According to r2SCAN, aluminum-doped GaAs (F-43m) with a dopant concentration of 3.4×10²⁰ atoms/cm³ (1.56% of the gallium replaced) (neutral dopants in a periodic supercell, lattice constants fixed at the undoped r2SCAN values, -43m site symmetry) (remark: not checked against measurements) has a mean nearest-neighbor distance of Al of 2.452 Å, a displacement of Al from the lattice site of 0.00 Å and a mean nearest-neighbor distance of the replaced atom in the undoped host of 2.454 Å.